First-principles data

Task: estimate the r2SCAN result for Al$_3$GaLa$_4$O$_{12}$ (space group P$\bar{1}$).
Answer: mean electronic relative permittivity 4.436 and long-wavelength refractive index (mean over directions) 2.106

Task: estimate the PBEsol result for Zn3As2O8 (space group P-1).
Answer: mean electronic relative permittivity 3.773 and long-wavelength refractive index (mean over directions) 1.942

Q: What does HLE16 give for Ge$_3$N$_8$Sn$_3$ (space group Imm2) (remark: doubtful)?
A: The mean electronic relative permittivity is 6.939 and the long-wavelength refractive index (mean over directions) is 2.634.

Task: estimate the HLE16 result for LaO$_6$PbSb (space group P312).
Answer: mean electronic relative permittivity 4.453 and long-wavelength refractive index (mean over directions) 2.110

As measured, In2O5Zn2 (phase not stated) has a refractive index of 2.4 (film, approximate value).
Task: estimate the N12 result for In$_2$O$_5$Zn$_2$ (space group R3m) (remark: doubtful).
Answer: mean electronic relative permittivity 4.563 and long-wavelength refractive index (mean over directions) 2.136

Task: estimate the PBEsol result for CaMo$_2$O$_8$Sr (space group I$\bar{4}$).
Answer: mean electronic relative permittivity 3.905, long-wavelength refractive index (mean over directions) 1.976 and birefringence (extraordinary less ordinary index) 0.010

Q: What does r2SCAN+D3(BJ) give for O$_6$Ra$_2$SbSc (space group Fm$\bar{3}$m)?
A: The mean electronic relative permittivity is 4.303, the long-wavelength refractive index (mean over directions) is 2.074 and the birefringence (extraordinary less ordinary index) is 0.000.

Task: estimate the r2SCAN+D3(BJ) result for In$_4$S$_3$Se$_5$ (space group Cm) (remark: doubtful).
Answer: mean electronic relative permittivity 8.244 and long-wavelength refractive index (mean over directions) 2.871

Q: What does HLE16 give for BiLiO$_6$Zr$_2$ (space group R3)?
A: The mean electronic relative permittivity is 4.689 and the long-wavelength refractive index (mean over directions) is 2.165.

Q: What does PBEsol give for CaRb$_2$S$_2$Se$_2$Zn$_2$ (space group Cm)?
A: The mean electronic relative permittivity is 4.870 and the long-wavelength refractive index (mean over directions) is 2.207.

Q: What does PBEsol give for BaSe$_2$ (space group C2/c) (remark: doubtful)?
A: The mean electronic relative permittivity is 10.54 and the long-wavelength refractive index (mean over directions) is 3.247.

Task: estimate the PBEsol result for H$_2$IRbSe (space group Pmma).
Answer: mean electronic relative permittivity 3.101 and long-wavelength refractive index (mean over directions) 1.761

Q: What does PBEsol give for YInGa2Al2N6 (space group C2)?
A: The mean electronic relative permittivity is 6.245 and the long-wavelength refractive index (mean over directions) is 2.499.

Task: estimate the N12 result for Cs$_2$H$_6$Si (space group Fm$\bar{3}$m).
Answer: mean electronic relative permittivity 2.993, long-wavelength refractive index (mean over directions) 1.730 and birefringence (extraordinary less ordinary index) 0.000

Q: What does PBEsol give for HIOSr (space group C2/m)?
A: The mean electronic relative permittivity is 3.453 and the long-wavelength refractive index (mean over directions) is 1.858.

Task: estimate the PBEsol result for KSr2BiO5 (space group Immm).
Answer: mean electronic relative permittivity 4.031 and long-wavelength refractive index (mean over directions) 2.008

Task: estimate the PBEsol result for SSe$_3$Te$_2$Y$_4$ (space group C2).
Answer: mean electronic relative permittivity 7.946 and long-wavelength refractive index (mean over directions) 2.819

Task: estimate the PBEsol result for Ge$_3$O$_8$Si (space group P2/m).
Answer: mean electronic relative permittivity 4.179 and long-wavelength refractive index (mean over directions) 2.044

Q: What does GAM give for CdH$_3$I$_3$S (space group P1)?
A: The mean electronic relative permittivity is 3.784 and the long-wavelength refractive index (mean over directions) is 1.945.

Task: estimate the PBEsol result for AlGaSe$_4$Te (space group I$\bar{4}$).
Answer: mean electronic relative permittivity 10.21 and long-wavelength refractive index (mean over directions) 3.196

Q: What does HLE16 give for HgSe$_2$Zn (space group Pna2$_1$) (remark: doubtful)?
A: The mean electronic relative permittivity is 6.651 and the long-wavelength refractive index (mean over directions) is 2.579.

Task: estimate the r2SCAN result for AgSbSe$_3$Sr (space group P2$_1$/m) (remark: doubtful).
Answer: mean electronic relative permittivity 9.604 and long-wavelength refractive index (mean over directions) 3.099

Measurements on TiO2 (phase not stated) find a refractive index of 2.584 (single crystal). Measurements on TiO2 (rutile, P42/mnm) find an electronic permittivity of 7.33 (low temperature) and a size of the birefringence of 0.287 (at 589 nm).
Q: What does PBEsol give for TiO2 (space group P6222)?
A: The mean electronic relative permittivity is 3.663, the long-wavelength refractive index (mean over directions) is 1.914 and the birefringence (extraordinary less ordinary index) is 0.036.

Q: What does SG4 give for IRhSe (space group P2$_1$/m) (remark: doubtful)?
A: The mean electronic relative permittivity is 13.69 and the long-wavelength refractive index (mean over directions) is 3.700.